Si2H6* → 2 SiH3* over Si-terminated NiSi2(111) bearing 7.8 CO per nm² (lateral cell area: 1.15 nm²) was studied in rev-vdW-DF2 (remark: the layer has a lower arrangement that the search missed; counts from the reactant's rearranged layer; the top may be too high, as its layer is in a higher form than the reactant's; the layer is metastable), where its Si–Si distance at the transition state (breaking bond) equals 2.61 Å, its imaginary frequency of the transition state (magnitude, rigid slab) equals 188 1/cm, its q_ads(TS), net Bader charge equals 0.12 e and its E_ZPE(TS) − E_ZPE(IS) equals -0.02 eV.

Within HISS, a Si dangling bond with three Si back-bonds in the near-interface region of Si(001) covered by HfO2 (0.7 Å into the Si from interface 2, the lower (001) face of Si against HfO2, total charge -1, reaction: Si-H → bare Si + H in a nearby bond) (remark: one path at one site in one model; the same calculation in HSE06 missed its lab check) is found to have an energy of the transition state relative to the neutral passivated site alone and an electron at the conduction edge of Si of 1.97 eV.

The Mg_Ga–B_Ga pair in zincblende GaAs (charge -1, Cs symmetry, local vibrational mode: the 2nd highest of 6) was studied in DFT-r2SCAN, where its ¹¹B→¹⁰B isotope shift of the harmonic frequency for the defect's B atom equals 22.3 1/cm.

The V_Si–V_O pair in zircon (ZrSiO4) (charge -1, spin 1/2, about C1 symmetry, nucleus: Zr with 8 O at 2.00 to 2.40 Å, 2.15 Å from the atom with the most spin) was studied in DFT-HSE06 (remark: this charge is never the stable one), where its e²qQ/h (⁹¹Zr) equals 15.0 MHz, its EFG asymmetry parameter η equals 0.29, its net spin within the atom's Voronoi cell equals -0.006 electrons, its spin-up minus spin-down p occupation in the atom's PAW sphere equals 0.001 electrons and its d-orbital spin population in the atom's PAW sphere equals -0.006 electrons.

a single F adatom on monolayer 1T-HfS2 was studied in r²SCAN+rVV10 (remark: may depend on the cell and k-mesh), where its adatom–Hf bond length (shortest) at the lowest-barrier diffusion transition state equals 2.02 Å, its height above the topmost atom of the clean surface at the saddle point of the lowest-barrier hop equals 0.61 Å, its q_Bader(TS), lowest-barrier hop equals -0.72 e and its adatom spin moment magnitude (Hirshfeld) at the lowest-barrier hopping saddle point equals 0.03 μ_B.

the aqueous oxidation of the Si-Si bond of SiF3-SiH2CH3 (a cluster model of carbon-doped silicon) by peracetic acid (stepwise oxidative pathway, 1 M etchant, 3 added explicit waters) was studied in LC-ωPBE-D3(BJ)/SMD//B3LYP-D4 (remark: this method missed its lab check; the change with temperature is unreliable), where its common logarithm of the transition-state theory (TST) rate per bond per second in 1 molar etchant at 80 °C equals 0.3.

Within ωB97M-V//r²SCAN+rVV10, the reaction Hf(NMe3)2* + 4 F* → Hf vacancy + HfF4(NMe3)2(g) at a top Hf atom (originally bonded to 6 F; already out on the surface, 6.3 Å from its lattice site) on fluorinated (-111)-oriented slab of monoclinic HfO2 with 18.3 × 10¹⁴ fluorine atoms per cm² (reconstructed surface, 1.31 nm² cell) (remark: not checked against measurements; includes a rearrangement of the surface; the surface has many rebuilt forms, and lower ones may exist; the surface is metastable, as it has a lower form) is found to have an energy to desorb the etch product of 3.67 eV.

Within HSE06 on r²SCAN+rVV10 geometries, HfO2 in the tetragonal P42/nmc structure with Gd replacing 6.25% of the cations, charge-balanced by vacancies on 1.56% of the O sites (+3% biaxial strain relative to the polar phase's (001) plane, lowest-energy orientation for this phase, one Hf30Gd2O63 SQS cell) (remark: not checked against measurements; the tetragonal cell is distorted, and is tetragonal only on average; 4f levels left out) is found to have a shift of the highest occupied level from its position in the polar Pca2_1 film, using anion alignment of -0.07 eV and a CBM position referenced to the CBM of the polar Pca21 film, using anion alignment of 1.10 eV.

the reaction SiCl* + H* → HCl* + Si* on Ni-terminated δ-Ni2Si(100) (axes b < a < c) precovered with 15.3 Si per nm² (lateral cell area: 1.05 nm²) was studied in rev-vdW-DF2 (remark: not checked against measurements; the surface itself rearranges), where its surface reaction energy ΔE, each adsorbate in its own cell equals 1.27 eV.

An O atom (bonded to 2 Si at 1.61 Å with an angle of 148°; 3.3 Å from the defect's centre; 0.8 Å into the amorphous SiO2 from the interface) at a Si dangling bond (backed by two Si and one Ge, a model of the Pb1 centre) (charge 0; spin moment 1 μB; 1.0 Å into the Si0.5Ge0.5 from the interface) in a stack of SiO2/Si0.5Ge0.5(001) system with the in-plane lattice parameter fixed to that of Si was studied in HSE06 ΔSCF (remark: atoms' shifts narrowly missed their lab check; one small model of the interface; the alloy is an ordered stand-in; the mean of any spin-split line), where its O 1s binding energy shift relative to the average inside the defect-free amorphous SiO2 equals -0.70 eV.

Within rev-vdW-DF2, SiH2Cl2* on TaSi2(10-12) (Si-terminated) with 17.7 Ta per nm² pre-adsorbed (lateral cell area: 1.53 nm²) (remark: the surface itself rearranges; an adsorbed state may be short-lived; it may split as it lands; the layer has a lower arrangement that the search missed) is found to have a d_min(Cl–Ta), adsorbate Cl to surface Ta of 2.55 Å, a d_min(Si–Ta), adsorbate Si to surface Ta of 2.49 Å, a d_min(H–Ta), adsorbate H to surface Ta of 1.95 Å, a d_max(Cl-Si) within the adsorbate of 2.32 Å and a d_max(Si-H) within the adsorbate of 1.66 Å.

The band of the bend of CH bonded to two C and Mo (mixed with the bend of CH bonded to two C and two Mo; the 3rd highest in wavenumber of 6 such; 2 modes per cell) at the reacting site after the step aniline → NHPh* + H* (aniline dissociates at a bond to H) on clean (110) surface of molybdenum (A_cell = 1.1 nm²) was studied in r²SCAN+rVV10 (remark: such values missed their lab check in r2SCAN+rVV10; the product may have lower forms), where its ω_harm (lowest mode of the band) equals 1086 1/cm and its harmonic vibrational frequency of the band's highest mode equals 1095 1/cm.

cleavage of the Si–O bond of Si(CH3)(OH)2–OSi(OH)3, a molecular model of a low-κ organosilicate dielectric, by HF together with H3PO4 in water (3 extra explicit H2O, [preassociated etchant] = 1 M, associative mechanism) was studied in PBE0-D3(BJ)/SMD//B3LYP-D4 (remark: this method missed its lab check), where its Gibbs energy of activation at 25 °C taken as the largest increase from the reactants or any preceding minimum equals 59.3 kJ mol⁻¹ and its per-bond log10 TST rate (rate in s⁻¹) for 1 M preassociated etchant at T = 25 °C equals 2.4.

Within LAK on r²SCAN geometries, an In atom (bonded to 5 O at 2.08 to 2.28 Å) in amorphous InGaZnO_x (In/Ga/Zn molar ratio 3/2/1) (non-defective cell, melt-quench realization 3) (remark: such values missed their lab check, which had only other elements; a learned potential made the glass; the sign means little, as η is near 1) is found to have a ¹¹⁵In NMR quadrupolar coupling parameter C_Q of 98 MHz.

Within DD-PBE0 on HSE06 geometries, the Zn_Ga–Mg_Ga pair in wurtzite GaN (charge -1, spin 1/2, about C1 symmetry, nucleus: Ga with 4 N at 1.92 to 1.95 Å, 1.92 Å from the atom with the most spin, mean of 2 alike) (remark: the sign means little, as η is near 1) is found to have a ⁶⁹Ga quadrupole coupling constant of 3.67 MHz.

Within transition-state theory on PBEsol with r²SCAN+rVV10's prefactor, a single Fe adatom on Nb(110) (remark: the same calculation in r2SCAN+rVV10 missed its lab check on barriers; functionals disagree on its spin) is found to have a hopping rate per path in the easiest direction at 25 °C of 690000 s⁻¹, a hopping rate per path in the easiest direction at 100 °C of 1.3e+07 s⁻¹, a hopping rate per path in the easiest direction at 250 °C of 3.9e+08 s⁻¹ and a hopping rate per path in the easiest direction at 400 °C of 2.6e+09 s⁻¹.